Simulation summary

crystal, method, ΔE_f referenced to the same atom in the Si crystal [eV]
"silicon moving by the Si(0)-Si(2+)-O route at the boundary of SiO2 with (110)-oriented silicon (entry 25 of model D, Si-Si length 2.35 Å, Si-O-Si angle 134 deg)", "r2SCAN (CP2K, relaxed, arrangements: 3)", 2.38